Calculations on HfTiNi₆ (space group No. 187) with r2SCAN meta-GGA yield a magnetic moment per atom of 0.00 μ_B/atom.
With r²SCAN+rVV10, we obtain for BaZn₂GeAs (space group No. 107) a magnetic moment per atom of 0.00 μ_B/atom.
With r2SCAN meta-GGA, we obtain for Fe₃Zn (space group No. 221) a magnetic moment per atom of 1.95 μ_B/atom.
With r²SCAN+D4, we obtain for PTeO₄F (space group No. 85) a magnetic moment per atom of 0.00 μ_B/atom.
Calculations on molybdenum(III) chloride (MoCl₃) (space group No. 12) with HSE06 hybrid DFT yield a magnetic moment per atom of 0.00 μ_B/atom.
With PBE0, we obtain for TaBO4 (space group I41/amd) a magnetic moment per atom of 0.00 μ_B/atom.
With r2SCAN meta-GGA, we obtain for FeAsSe (space group P2/m) a magnetic moment per atom of 0.00 μ_B/atom.
With r²SCAN+rVV10, we obtain for beta-stannous sulfide a magnetic moment per atom of 0.00 μ_B/atom.
With DFT (PBE), we obtain for Co₆NiRh (space group No. 187) a magnetic moment per atom of 1.43 μ_B/atom.
Calculations on thorium ditelluride (ThTe₂) (space group No. 166) with r²SCAN+rVV10 yield a magnetic moment per atom of 0.00 μ_B/atom.
Calculations on nickel tungsten oxide (NiWO₄) (space group No. 84) with DFT (PBE) yield a magnetic moment per atom of 0.00 μ_B/atom.
With r2SCAN meta-GGA, we obtain for Rb₂SbCl₆ (space group No. 123) a magnetic moment per atom of 0.00 μ_B/atom.
With r²SCAN+rVV10, we obtain for cadmium(II) telluride (CdTe) (space group No. 181) a magnetic moment per atom of 0.00 μ_B/atom.
Calculations on FeNiGe (space group No. 62) with DFT (PBE) yield a magnetic moment per atom of 0.00 μ_B/atom.
Calculations on CsRuO3 (space group P-6m2) with r²SCAN+rVV10 yield a magnetic moment per atom of 0.20 μ_B/atom.
With DFT (PBE), we obtain for Na₂ZrI₆ (space group No. 227) a magnetic moment per atom of 0.00 μ_B/atom.
Calculations on Na4SnSe4 (space group P-43m) with r²SCAN+rVV10 yield a magnetic moment per atom of 0.00 μ_B/atom.
With r²SCAN+U, we obtain for FeOsO4 (space group P21/c) a magnetic moment per atom of 0.00 μ_B/atom.
With DFT (PBE), we obtain for cristobalite-like boron orthophosphate a magnetic moment per atom of 0.00 μ_B/atom.
With r2SCAN meta-GGA, we obtain for Gd2ReO5 (space group I4/m) a magnetic moment per atom of 0.00 μ_B/atom.
With r²SCAN+rVV10, we obtain for high-temperature tetragonal La₂NiO₄ a magnetic moment per atom of 0.00 μ_B/atom.
Calculations on K₃VSe₄ (space group No. 36) with DFT (PBE) yield a magnetic moment per atom of 0.00 μ_B/atom.
With r2SCAN meta-GGA, we obtain for K₂CoMnS₄ (space group No. 13) a magnetic moment per atom of 0.00 μ_B/atom.
Calculations on Na₃Ru₄O₁₂ (space group No. 166) with r2SCAN meta-GGA yield a magnetic moment per atom of 0.26 μ_B/atom.